Relaxed structures from a DFT study of interstitial N at the Si core of the basal 30° Shockley partial in SiC (P63mc)

They can include metastable forms and reference structures, such as a clean host or a free molecule. Learned potentials proposed many of the starting structures, and made any amorphous part.

The defect in the dipole's cell (C448NSi448, charge +1), relaxed in r2SCAN:
897
Lattice="19.1785 -20.1684 -0.681 18.2296 20.1684 0.7312 0 0 12.3107" pbc="T T T"
C 20.7 -0.315 0.035
Si 17.14 0.311 0.046
C 15.392 -0.33 0.098
C 25.888 -0.336 0.128
Si 11.867 0.265 0.052
C 17.276 -17.957 0.177
Si 20.84 -17.332 0.187
C 20.89 -15.442 0.242
Si 19.118 -14.808 0.25
Si 19.099 -4.732 0.239
C 19.045 -2.836 0.172
C 24.403 -2.832 0.217
Si 15.487 -2.219 0.202
Si 20.808 -2.205 0.153
C 15.557 -15.433 0.27
C 19.142 -12.913 0.284
C 24.502 -12.928 0.313
Si 15.589 -12.285 0.317
Si 20.927 -12.291 0.288
C 15.592 -10.403 0.321
C 20.931 -10.4 0.304
Si 17.369 -9.772 0.301
Si 22.713 -9.767 0.326
C 17.36 -7.88 0.288
C 22.703 -7.866 0.324
Si 15.581 -7.26 0.301
Si 20.915 -7.249 0.29
C 15.559 -5.376 0.277
C 20.891 -5.357 0.253
Si 13.779 -4.755 0.315
Si 24.455 -4.72 0.296
C 13.739 -2.863 0.281
Si 10.248 -2.318 0.339
Si 26.18 -2.203 0.266
C 13.808 -12.902 0.354
C 10.257 -10.392 0.424
C 26.287 -10.405 0.387
Si 12.037 -9.773 0.372
C 12.032 -7.892 0.356
Si 10.252 -7.284 0.417
Si 26.281 -7.218 0.399
C 10.248 -5.414 0.422
C 26.273 -5.303 0.372
Si 28.07 -9.77 0.452
C 28.065 -7.855 0.478
Si 8.478 -4.785 0.496
Si 29.886 -4.696 0.541
C 8.485 -2.907 0.535
C 31.666 -5.343 0.591
C 29.924 -2.784 0.592
Si 4.999 -2.222 0.648
Si 8.667 0.248 0.592
C 3.22 -2.845 0.661
Si 31.751 -2.195 0.676
C 5.075 -0.328 0.746
C 31.88 -0.297 0.81
N 27.189 0.015 0.813
Si 3.328 0.312 0.772
Si 35.431 0.322 0.824
Si 30.163 0.363 0.897
C 3.428 2.202 0.868
Si 7.052 2.787 0.937
Si 33.751 2.848 0.942
C 8.848 2.114 0.991
C 30.215 2.248 0.993
C 7.091 4.685 0.995
Si 5.305 5.337 0.962
Si 7.112 7.858 1.041
Si 28.496 2.953 1.129
C 28.486 4.805 1.146
Si 10.698 5.296 1.124
Si 32.026 5.379 1.053
C 10.69 7.212 1.125
Si 26.709 5.418 1.244
C 26.71 7.292 1.232
Si 12.472 7.853 1.208
Si 28.488 7.907 1.168
C 12.464 9.755 1.217
Si 24.926 10.4 1.228
C 24.928 12.279 1.223
Si 12.469 12.925 1.246
C 24.987 2.246 1.329
C 12.498 4.684 1.263
C 23.18 4.753 1.332
Si 16.075 5.35 1.334
C 16.052 7.247 1.287
C 21.384 7.265 1.315
Si 17.827 7.877 1.309
Si 23.153 7.897 1.289
C 17.817 9.766 1.294
C 23.15 9.775 1.267
Si 14.247 10.391 1.262
Si 19.596 10.399 1.294
C 14.25 12.294 1.28
C 19.603 12.292 1.299
Si 17.827 12.915 1.307
Si 23.158 12.909 1.269
C 17.852 14.805 1.335
C 23.173 14.791 1.299
Si 16.081 15.437 1.333
Si 21.41 15.43 1.334
C 14.34 2.19 1.432
C 19.702 2.215 1.446
Si 12.523 2.786 1.36
Si 17.913 2.837 1.44
Si 23.208 2.87 1.39
C 17.864 4.726 1.367
Si 21.4 5.375 1.353
C 16.133 17.334 1.39
Si 17.926 17.963 1.409
C 18.008 19.858 1.486
C 18.052 -0.323 1.591
C 23.27 -0.312 1.598
Si 14.449 0.299 1.61
Si 19.795 0.319 1.56
Si 24.952 0.363 1.565
C 19.935 -17.959 1.71
Si 18.174 -17.327 1.725
C 16.388 -2.847 1.741
C 21.709 -2.833 1.718
Si 18.142 -2.212 1.699
Si 23.473 -2.203 1.724
C 12.661 -0.352 1.701
C 18.219 -15.439 1.782
Si 16.453 -14.802 1.81
Si 21.796 -14.815 1.791
C 16.473 -12.912 1.845
C 21.82 -12.917 1.825
Si 18.255 -12.289 1.828
Si 23.607 -12.296 1.85
C 18.26 -10.402 1.838
Si 20.038 -9.77 1.84
C 14.693 -7.881 1.848
C 20.028 -7.874 1.831
Si 18.245 -7.254 1.821
C 18.221 -5.367 1.789
C 23.57 -5.349 1.837
Si 16.437 -4.74 1.799
Si 21.769 -4.728 1.791
Si 12.825 -2.234 1.812
Si 12.926 -12.274 1.904
C 12.926 -10.399 1.901
C 23.609 -10.399 1.872
Si 14.702 -9.77 1.864
Si 25.393 -9.765 1.917
C 25.385 -7.852 1.927
Si 12.912 -7.265 1.883
Si 23.592 -7.242 1.871
C 12.892 -5.38 1.87
Si 11.112 -4.758 1.945
Si 27.177 -4.673 1.93
C 27.174 -2.751 1.86
Si 9.363 -9.773 1.972
C 9.361 -7.899 1.961
Si 7.588 -7.276 2.021
Si 28.963 -7.227 2.035
C 7.597 -5.401 2.045
C 11.065 -2.832 1.953
C 28.969 -5.317 2.051
Si 5.838 -4.75 2.104
Si 7.665 -2.259 2.117
Si 29.019 -2.155 2.13
Si 32.579 -4.722 2.153
C 5.876 -2.857 2.161
C 32.628 -2.823 2.213
Si 2.35 -2.209 2.21
C 7.828 -0.368 2.195
Si 34.433 -2.202 2.254
C 2.423 -0.314 2.287
C 34.522 -0.306 2.348
Si 0.673 0.319 2.306
Si 6.028 0.287 2.275
C 29.227 -0.267 2.41
Si 32.769 0.332 2.382
Si 27.531 0.464 2.441
C 6.127 2.174 2.442
Si 4.347 2.819 2.425
C 32.85 2.221 2.474
Si 31.105 2.869 2.546
C 4.396 4.713 2.484
Si 9.781 2.727 2.622
C 9.792 4.646 2.627
C 31.128 4.752 2.595
Si 8.002 5.308 2.559
C 8.008 7.221 2.586
C 27.598 2.308 2.667
Si 29.372 5.412 2.68
C 29.376 7.288 2.694
Si 9.793 7.848 2.654
C 9.786 9.755 2.681
Si 11.568 10.392 2.746
Si 25.839 2.911 2.837
C 25.826 4.782 2.802
Si 13.394 5.33 2.804
C 13.375 7.232 2.763
C 24.044 7.279 2.825
Si 15.153 7.867 2.814
Si 25.817 7.903 2.778
C 15.143 9.761 2.808
C 20.485 9.77 2.832
C 25.815 9.775 2.758
Si 16.924 10.395 2.83
Si 22.261 10.402 2.811
C 11.567 12.302 2.771
C 16.93 12.292 2.841
C 22.267 12.29 2.811
Si 15.151 12.915 2.828
Si 20.495 12.914 2.838
C 11.607 2.136 2.902
C 15.191 4.714 2.874
C 20.525 4.736 2.905
Si 18.742 5.362 2.899
Si 24.051 5.396 2.854
C 18.72 7.256 2.855
Si 20.492 7.886 2.851
C 15.175 14.809 2.856
C 20.516 14.801 2.867
Si 18.75 15.435 2.883
C 18.796 17.329 2.938
C 17.036 2.206 2.989
C 22.348 2.228 2.954
Si 15.237 2.824 2.96
Si 20.567 2.849 2.972
C 15.4 -0.335 3.143
C 20.67 -0.317 3.13
C 25.978 -0.27 3.108
Si 17.144 0.31 3.105
Si 22.4 0.332 3.107
Si 20.797 -2.206 3.238
C 17.275 -17.956 3.252
Si 20.842 -17.333 3.261
C 15.557 -15.432 3.345
C 20.891 -15.442 3.319
Si 19.119 -14.808 3.326
C 20.888 -5.359 3.336
Si 19.096 -4.733 3.319
C 13.739 -2.867 3.338
C 19.038 -2.838 3.255
C 24.421 -2.806 3.293
Si 15.487 -2.223 3.267
Si 26.201 -2.148 3.328
Si 11.791 0.255 3.301
C 13.809 -12.901 3.43
C 19.143 -12.913 3.362
C 24.5 -12.925 3.391
Si 15.589 -12.285 3.391
Si 20.927 -12.291 3.365
C 15.592 -10.402 3.396
C 20.931 -10.4 3.381
Si 12.036 -9.773 3.447
Si 17.37 -9.771 3.378
Si 22.712 -9.768 3.405
C 12.032 -7.892 3.433
C 17.36 -7.88 3.364
C 22.702 -7.868 3.405
Si 15.581 -7.261 3.378
Si 20.914 -7.25 3.371
C 15.56 -5.376 3.352
Si 13.78 -4.758 3.388
Si 24.464 -4.707 3.374
C 10.256 -10.391 3.5
C 26.287 -10.405 3.465
Si 28.07 -9.771 3.53
Si 10.252 -7.286 3.484
Si 26.28 -7.222 3.479
C 10.247 -5.416 3.493
C 26.271 -5.313 3.454
C 28.064 -7.857 3.556
Si 8.475 -4.79 3.584
Si 29.887 -4.698 3.621
C 8.473 -2.917 3.646
Si 10.228 -2.316 3.6
C 31.667 -5.346 3.669
C 3.221 -2.845 3.732
C 29.923 -2.794 3.675
Si 5.001 -2.222 3.717
Si 31.743 -2.188 3.757
C 5.085 -0.327 3.789
Si 3.334 0.312 3.828
Si 8.594 0.262 3.842
C 31.852 -0.291 3.904
Si 35.43 0.322 3.898
C 3.431 2.201 3.942
Si 30.1 0.362 3.97
Si 7.037 2.802 4.022
Si 33.749 2.85 4.018
Si 5.301 5.342 4.04
C 8.813 2.138 4.087
C 30.205 2.245 4.08
C 7.083 4.695 4.074
Si 32.026 5.38 4.129
Si 7.111 7.858 4.119
C 10.218 -0.507 4.163
Si 28.469 2.911 4.198
C 28.481 4.786 4.225
Si 10.7 5.297 4.199
C 10.691 7.212 4.202
Si 28.487 7.907 4.242
C 12.503 4.689 4.334
Si 26.711 5.413 4.319
C 26.71 7.29 4.309
Si 12.472 7.852 4.285
C 12.464 9.754 4.294
C 23.149 9.775 4.344
Si 14.247 10.39 4.34
Si 24.926 10.4 4.304
C 24.929 12.281 4.299
Si 12.47 12.923 4.324
Si 23.158 12.909 4.345
C 24.986 2.256 4.411
Si 12.536 2.796 4.431
C 17.863 4.725 4.446
C 23.179 4.753 4.41
Si 16.074 5.349 4.413
Si 21.4 5.375 4.43
C 16.051 7.246 4.365
C 21.384 7.265 4.392
Si 17.826 7.877 4.387
Si 23.153 7.897 4.366
C 17.817 9.766 4.372
Si 19.596 10.399 4.372
C 14.251 12.293 4.358
C 19.603 12.292 4.377
Si 17.827 12.915 4.384
C 17.852 14.804 4.413
C 23.174 14.791 4.372
Si 16.081 15.437 4.409
Si 21.41 15.431 4.409
C 14.357 2.192 4.504
C 19.699 2.215 4.528
Si 17.91 2.836 4.52
Si 23.213 2.868 4.469
C 16.133 17.333 4.465
Si 17.926 17.963 4.485
C 23.332 -0.296 4.643
Si 19.78 0.319 4.648
Si 25.067 0.364 4.584
C 18.007 19.859 4.562
C 18.031 -0.322 4.678
Si 14.535 0.298 4.673
C 19.939 -17.96 4.786
Si 18.177 -17.327 4.8
C 16.376 -2.844 4.821
C 21.719 -2.826 4.793
Si 18.134 -2.211 4.78
Si 23.485 -2.185 4.795
C 12.846 -0.367 4.758
C 18.22 -15.438 4.858
Si 16.454 -14.8 4.885
Si 21.792 -14.812 4.87
C 16.473 -12.909 4.922
C 21.818 -12.915 4.903
Si 18.255 -12.288 4.906
Si 23.607 -12.296 4.929
C 18.259 -10.401 4.916
Si 14.708 -9.775 4.941
Si 20.038 -9.77 4.918
C 14.704 -7.893 4.926
C 20.027 -7.874 4.91
Si 18.243 -7.254 4.9
Si 23.593 -7.238 4.948
C 12.926 -5.418 4.947
C 18.217 -5.366 4.869
C 23.574 -5.342 4.912
Si 16.431 -4.738 4.878
Si 21.774 -4.723 4.868
C 27.184 -2.737 4.924
Si 12.871 -2.261 4.886
Si 12.927 -12.27 4.979
C 12.928 -10.395 4.978
C 23.609 -10.399 4.951
Si 9.365 -9.768 5.048
Si 25.392 -9.765 4.996
C 9.364 -7.89 5.038
C 25.384 -7.852 5.007
Si 12.929 -7.285 4.961
Si 11.152 -4.837 5.019
Si 27.181 -4.667 4.997
C 11.166 -3.009 5.023
Si 7.587 -7.277 5.1
Si 28.963 -7.228 5.112
C 7.589 -5.406 5.125
C 28.969 -5.32 5.128
Si 5.828 -4.756 5.182
Si 32.582 -4.724 5.228
C 5.843 -2.87 5.241
Si 7.602 -2.251 5.199
Si 29.015 -2.152 5.211
C 32.635 -2.826 5.285
Si 2.357 -2.209 5.287
Si 34.437 -2.201 5.328
C 7.615 -0.358 5.295
C 2.443 -0.314 5.362
C 34.531 -0.305 5.419
Si 0.683 0.318 5.38
Si 5.93 0.303 5.366
Si 32.781 0.334 5.44
C 29.152 -0.258 5.481
C 6.102 2.188 5.523
C 32.853 2.224 5.547
Si 4.336 2.831 5.505
Si 31.106 2.873 5.61
C 4.39 4.72 5.562
Si 8.003 5.309 5.636
Si 9.8 2.74 5.689
C 9.797 4.653 5.704
C 31.132 4.757 5.67
Si 29.375 5.421 5.742
C 8.008 7.221 5.664
Si 9.793 7.848 5.732
C 27.586 2.364 5.761
C 13.374 7.229 5.842
C 29.378 7.295 5.765
C 9.787 9.755 5.759
C 25.816 9.779 5.834
Si 11.569 10.391 5.824
C 11.567 12.301 5.848
C 10.244 -0.516 5.902
Si 25.833 2.931 5.909
C 25.822 4.796 5.881
Si 13.392 5.326 5.885
Si 24.049 5.402 5.931
C 18.721 7.255 5.933
C 24.043 7.284 5.903
Si 15.153 7.866 5.892
Si 20.493 7.885 5.929
Si 25.817 7.906 5.854
C 15.143 9.759 5.885
C 20.486 9.77 5.909
Si 16.924 10.394 5.908
Si 22.262 10.403 5.888
C 16.931 12.291 5.919
C 22.268 12.291 5.888
Si 15.152 12.914 5.906
Si 20.496 12.915 5.916
C 15.178 14.808 5.933
C 20.518 14.802 5.945
C 11.637 2.155 5.961
C 22.356 2.229 6.033
Si 15.233 2.823 6.041
Si 20.573 2.848 6.05
C 15.189 4.713 5.955
C 20.528 4.736 5.982
Si 18.744 5.362 5.976
Si 18.751 15.436 5.96
C 18.8 17.33 6.014
C 25.941 -0.288 6.114
Si 27.587 0.549 6.137
C 17.033 2.206 6.073
C 20.699 -0.314 6.201
Si 11.867 0.265 6.208
Si 17.14 0.312 6.207
Si 22.442 0.335 6.163
C 17.279 -17.955 6.326
Si 20.84 -17.332 6.341
C 19.045 -2.836 6.33
Si 20.807 -2.203 6.312
C 15.392 -0.33 6.256
C 15.559 -15.429 6.421
C 20.89 -15.442 6.397
Si 19.118 -14.808 6.404
C 19.142 -12.913 6.44
Si 20.927 -12.291 6.444
C 17.36 -7.879 6.444
Si 20.915 -7.247 6.448
C 15.559 -5.375 6.433
C 20.891 -5.356 6.412
Si 19.099 -4.731 6.396
C 13.739 -2.863 6.437
C 24.425 -2.804 6.367
Si 15.486 -2.219 6.359
Si 26.201 -2.146 6.386
C 13.81 -12.896 6.506
C 24.502 -12.928 6.469
Si 15.59 -12.283 6.47
C 15.593 -10.401 6.477
C 20.931 -10.399 6.459
C 26.287 -10.405 6.544
Si 12.038 -9.77 6.526
Si 17.37 -9.771 6.457
Si 22.713 -9.766 6.483
C 12.032 -7.891 6.511
C 22.703 -7.864 6.483
Si 15.581 -7.26 6.456
C 26.276 -5.301 6.53
Si 13.779 -4.755 6.471
Si 24.466 -4.703 6.45
Si 10.248 -2.318 6.495
C 10.258 -10.387 6.576
Si 28.07 -9.77 6.608
C 28.065 -7.856 6.633
Si 10.252 -7.284 6.572
Si 26.282 -7.216 6.556
C 10.248 -5.414 6.578
C 31.672 -5.349 6.745
Si 8.478 -4.785 6.651
Si 29.894 -4.701 6.693
C 8.485 -2.907 6.691
C 29.94 -2.8 6.743
Si 8.667 0.248 6.748
C 3.22 -2.845 6.816
Si 4.999 -2.222 6.803
Si 31.759 -2.192 6.826
C 5.075 -0.328 6.901
Si 3.328 0.312 6.926
C 31.892 -0.294 6.96
Si 35.439 0.323 6.968
Si 30.16 0.353 7.016
C 3.428 2.202 7.023
C 8.848 2.114 7.146
C 30.212 2.251 7.147
Si 7.051 2.787 7.092
Si 33.755 2.853 7.088
Si 5.305 5.337 7.117
C 7.091 4.684 7.151
Si 32.029 5.387 7.201
Si 7.112 7.858 7.197
Si 28.492 2.982 7.264
C 28.496 4.833 7.3
Si 10.698 5.296 7.28
C 10.69 7.212 7.281
Si 28.489 7.913 7.316
C 12.497 4.684 7.418
Si 26.714 5.427 7.392
C 16.052 7.246 7.443
C 26.711 7.3 7.386
Si 12.472 7.853 7.363
Si 23.153 7.898 7.444
C 12.464 9.754 7.372
C 17.818 9.765 7.449
C 23.15 9.776 7.423
Si 14.248 10.389 7.418
Si 19.596 10.399 7.449
Si 24.926 10.4 7.382
C 14.252 12.292 7.435
C 24.928 12.28 7.378
Si 12.472 12.922 7.401
Si 23.158 12.909 7.424
C 25 2.255 7.489
Si 12.523 2.786 7.515
Si 23.22 2.867 7.548
C 17.866 4.726 7.523
C 23.183 4.752 7.489
Si 16.076 5.35 7.49
Si 21.402 5.374 7.508
C 21.384 7.264 7.471
Si 17.827 7.877 7.464
C 19.603 12.292 7.454
Si 17.827 12.914 7.462
C 17.853 14.804 7.49
C 23.173 14.791 7.455
Si 16.083 15.437 7.486
Si 21.41 15.431 7.489
C 16.135 17.333 7.54
Si 25.076 0.363 7.649
C 14.339 2.19 7.587
C 19.705 2.215 7.604
Si 17.915 2.837 7.597
Si 17.927 17.963 7.561
C 18.013 19.859 7.635
C 23.352 -0.298 7.733
Si 19.806 0.321 7.722
C 18.06 -0.322 7.753
Si 14.448 0.299 7.767
C 19.935 -17.96 7.865
Si 18.174 -17.327 7.878
C 18.219 -15.439 7.936
Si 21.795 -14.816 7.947
C 18.222 -5.365 7.946
Si 21.777 -4.721 7.945
C 16.39 -2.846 7.898
C 21.727 -2.823 7.872
Si 18.145 -2.211 7.857
Si 23.498 -2.187 7.874
C 12.66 -0.351 7.856
Si 16.453 -14.801 7.963
C 16.473 -12.911 8
C 21.82 -12.917 7.98
Si 18.254 -12.289 7.984
Si 23.608 -12.296 8.005
C 18.26 -10.401 7.994
C 23.61 -10.398 8.027
Si 14.705 -9.767 8.019
Si 20.038 -9.769 7.995
C 14.694 -7.879 8.004
C 20.028 -7.873 7.987
Si 12.912 -7.264 8.039
Si 18.245 -7.253 7.977
Si 23.594 -7.235 8.026
C 12.892 -5.379 8.025
C 23.578 -5.336 7.991
Si 16.437 -4.739 7.955
C 27.208 -2.714 7.997
Si 12.825 -2.234 7.968
Si 12.931 -12.264 8.057
C 12.93 -10.392 8.056
Si 9.365 -9.772 8.127
Si 25.393 -9.763 8.073
C 9.362 -7.898 8.116
C 25.386 -7.848 8.084
Si 11.112 -4.758 8.1
Si 27.19 -4.657 8.072
C 11.065 -2.832 8.109
Si 7.589 -7.276 8.177
Si 28.964 -7.227 8.188
C 7.597 -5.401 8.2
C 28.974 -5.317 8.203
Si 5.838 -4.75 8.259
Si 32.584 -4.725 8.305
C 5.875 -2.857 8.317
Si 7.665 -2.259 8.272
Si 29.062 -2.161 8.282
C 32.639 -2.826 8.363
Si 2.35 -2.209 8.366
Si 34.442 -2.202 8.405
C 7.827 -0.368 8.351
C 2.423 -0.314 8.442
Si 6.027 0.287 8.43
C 34.55 -0.306 8.492
Si 0.673 0.319 8.46
Si 32.808 0.335 8.509
Si 27.668 0.559 8.511
C 29.31 -0.285 8.56
C 6.127 2.174 8.598
C 32.864 2.226 8.619
Si 4.346 2.819 8.58
C 4.396 4.712 8.639
Si 31.122 2.884 8.675
C 31.137 4.766 8.743
Si 8.002 5.308 8.714
C 8.008 7.221 8.741
C 27.635 2.388 8.833
Si 9.781 2.727 8.777
C 9.792 4.646 8.782
Si 29.388 5.446 8.818
C 29.383 7.312 8.844
Si 9.793 7.849 8.81
C 9.787 9.756 8.837
C 13.375 7.232 8.918
Si 25.818 7.908 8.932
C 25.816 9.778 8.913
Si 11.569 10.392 8.901
C 11.568 12.301 8.926
Si 25.86 2.931 8.982
C 15.191 4.714 9.029
C 25.833 4.796 8.956
Si 13.395 5.33 8.959
Si 24.054 5.401 9.008
C 18.722 7.255 9.011
C 24.045 7.282 8.98
Si 15.154 7.866 8.969
Si 20.493 7.885 9.006
C 15.143 9.76 8.963
C 20.486 9.77 8.987
Si 16.925 10.394 8.985
Si 22.261 10.403 8.966
C 16.931 12.291 8.996
C 22.267 12.29 8.966
Si 15.153 12.914 8.983
Si 20.495 12.915 8.994
C 15.179 14.808 9.011
C 20.516 14.801 9.023
Si 18.749 15.435 9.038
C 11.606 2.136 9.057
C 17.036 2.206 9.145
C 22.36 2.227 9.11
Si 15.237 2.825 9.115
Si 20.574 2.847 9.127
C 20.529 4.735 9.06
Si 18.744 5.361 9.054
C 18.796 17.33 9.092
C 26.092 -0.234 9.227
C 15.401 -0.334 9.298
C 20.714 -0.312 9.286
Si 17.145 0.311 9.261
Si 22.462 0.335 9.251
C 17.278 -17.956 9.408
Si 20.84 -17.333 9.417
C 19.048 -2.834 9.409
C 24.452 -2.786 9.444
Si 15.487 -2.222 9.423
Si 20.812 -2.202 9.391
C 15.558 -15.432 9.501
C 20.89 -15.443 9.474
Si 19.118 -14.809 9.482
C 19.142 -12.914 9.517
C 24.5 -12.924 9.546
Si 15.589 -12.284 9.548
Si 20.927 -12.291 9.521
C 20.931 -10.4 9.536
Si 17.37 -9.771 9.534
C 17.36 -7.879 9.52
Si 15.581 -7.26 9.534
Si 20.915 -7.247 9.525
C 15.56 -5.376 9.507
C 20.892 -5.355 9.489
Si 13.78 -4.757 9.543
Si 19.1 -4.73 9.474
Si 24.477 -4.695 9.526
C 13.74 -2.867 9.493
Si 26.241 -2.123 9.472
Si 11.79 0.255 9.456
C 13.809 -12.898 9.586
C 15.593 -10.402 9.552
C 26.288 -10.404 9.62
Si 12.038 -9.771 9.603
Si 22.713 -9.767 9.559
C 12.033 -7.891 9.589
C 22.702 -7.867 9.557
Si 10.252 -7.285 9.64
Si 26.284 -7.214 9.632
C 10.246 -5.416 9.648
C 26.283 -5.295 9.605
C 10.258 -10.388 9.657
Si 28.07 -9.77 9.685
C 28.066 -7.854 9.711
Si 8.475 -4.79 9.74
C 31.673 -5.35 9.823
Si 29.896 -4.706 9.772
C 8.473 -2.917 9.802
C 29.944 -2.807 9.827
Si 10.227 -2.316 9.755
C 3.22 -2.845 9.888
Si 5 -2.222 9.872
Si 31.767 -2.191 9.906
C 5.084 -0.327 9.945
C 31.939 -0.294 10.033
Si 3.332 0.311 9.984
Si 8.594 0.262 9.997
Si 30.231 0.373 10.04
Si 35.436 0.322 10.054
C 3.43 2.201 10.098
C 8.812 2.138 10.242
C 30.241 2.263 10.213
Si 7.037 2.802 10.177
Si 33.753 2.85 10.17
C 7.083 4.695 10.23
Si 5.301 5.342 10.195
C 10.218 -0.507 10.319
Si 28.53 3.005 10.301
Si 32.028 5.384 10.282
Si 7.112 7.858 10.274
C 28.506 4.846 10.369
Si 10.7 5.297 10.354
C 10.691 7.212 10.357
Si 12.473 7.852 10.441
Si 28.491 7.912 10.399
C 12.503 4.689 10.489
Si 26.717 5.426 10.47
C 16.052 7.246 10.521
C 21.385 7.265 10.548
C 26.711 7.299 10.465
Si 17.827 7.876 10.542
Si 23.154 7.898 10.521
C 12.464 9.754 10.45
C 17.817 9.765 10.527
C 23.15 9.776 10.5
Si 14.248 10.39 10.495
Si 19.596 10.399 10.527
Si 24.926 10.401 10.46
C 14.252 12.292 10.513
C 19.603 12.292 10.532
C 24.929 12.281 10.455
Si 12.472 12.921 10.478
Si 17.827 12.915 10.54
Si 23.158 12.909 10.5
C 23.174 14.791 10.527
C 25.002 2.274 10.556
Si 12.536 2.796 10.586
Si 23.217 2.872 10.622
C 17.864 4.725 10.601
C 23.184 4.755 10.565
Si 16.074 5.349 10.568
Si 21.402 5.375 10.585
C 17.852 14.805 10.568
Si 16.082 15.437 10.565
Si 21.41 15.431 10.565
C 16.134 17.334 10.621
Si 17.927 17.963 10.642
Si 25.144 0.405 10.733
C 14.356 2.192 10.659
C 19.701 2.214 10.68
Si 17.911 2.836 10.674
C 18.01 19.858 10.719
C 18.038 -0.321 10.827
C 23.407 -0.294 10.818
Si 14.534 0.298 10.828
Si 19.792 0.319 10.795
C 19.938 -17.961 10.943
C 21.733 -2.821 10.945
Si 18.137 -2.21 10.933
C 12.846 -0.366 10.913
Si 18.175 -17.329 10.958
C 18.219 -15.44 11.015
Si 16.452 -14.803 11.043
Si 21.792 -14.812 11.025
C 18.218 -5.365 11.022
Si 16.432 -4.738 11.033
Si 21.779 -4.722 11.02
C 16.379 -2.843 10.975
Si 12.871 -2.261 11.042
Si 23.506 -2.19 10.951
C 16.472 -12.911 11.079
C 21.818 -12.915 11.058
Si 12.928 -12.27 11.138
Si 18.254 -12.289 11.062
Si 23.607 -12.296 11.084
C 12.929 -10.395 11.135
C 18.259 -10.402 11.071
C 23.61 -10.398 11.105
Si 14.708 -9.775 11.097
Si 20.038 -9.77 11.073
Si 25.393 -9.763 11.15
C 14.704 -7.893 11.081
C 20.027 -7.874 11.063
Si 12.929 -7.285 11.117
Si 18.243 -7.253 11.054
Si 23.594 -7.239 11.098
C 12.926 -5.418 11.103
C 23.577 -5.344 11.059
C 27.196 -2.708 11.092
Si 9.366 -9.769 11.206
C 9.364 -7.891 11.195
C 25.386 -7.85 11.159
Si 11.152 -4.837 11.175
Si 27.186 -4.661 11.154
C 11.165 -3.009 11.178
Si 7.587 -7.277 11.256
Si 28.963 -7.227 11.268
C 7.589 -5.406 11.28
C 28.971 -5.316 11.283
Si 5.828 -4.756 11.337
Si 29.041 -2.161 11.346
Si 32.582 -4.724 11.385
C 5.843 -2.87 11.396
C 32.635 -2.824 11.446
Si 7.601 -2.251 11.354
Si 2.357 -2.209 11.444
Si 34.439 -2.202 11.487
C 7.615 -0.358 11.451
C 2.441 -0.314 11.519
C 29.337 -0.269 11.507
Si 0.681 0.317 11.54
Si 5.93 0.303 11.522
C 34.54 -0.307 11.582
Si 32.797 0.334 11.6
C 6.102 2.188 11.678
C 32.861 2.222 11.706
Si 4.336 2.831 11.66
C 4.39 4.72 11.717
Si 27.862 0.663 11.784
C 27.633 2.429 11.837
Si 9.8 2.74 11.844
Si 31.119 2.875 11.762
C 31.134 4.756 11.828
Si 8.004 5.309 11.791
C 8.009 7.222 11.819
C 9.797 4.653 11.859
Si 29.382 5.428 11.906
C 29.38 7.298 11.929
Si 9.793 7.848 11.887
C 9.787 9.756 11.914
C 25.83 4.791 12.037
Si 13.392 5.326 12.04
C 13.374 7.23 11.997
Si 15.153 7.866 12.047
Si 25.818 7.907 12.011
C 15.143 9.76 12.041
C 25.817 9.779 11.991
Si 11.569 10.392 11.979
Si 22.262 10.403 12.044
C 11.568 12.303 12.004
C 22.268 12.291 12.044
C 10.243 -0.515 12.057
C 11.637 2.155 12.116
Si 25.836 2.929 12.06
C 15.189 4.713 12.11
C 20.528 4.735 12.137
Si 18.743 5.362 12.131
Si 24.051 5.401 12.087
C 18.721 7.255 12.088
C 24.045 7.282 12.059
Si 20.493 7.886 12.084
C 20.486 9.771 12.065
Si 16.924 10.394 12.063
C 16.93 12.291 12.074
Si 15.152 12.915 12.061
Si 20.495 12.915 12.071
C 15.177 14.809 12.089
C 20.518 14.802 12.1
Si 18.751 15.436 12.116
C 17.033 2.206 12.226
C 22.355 2.228 12.182
Si 15.233 2.823 12.195
Si 20.57 2.848 12.202
C 18.799 17.331 12.171
Si 22.442 0.334 12.316
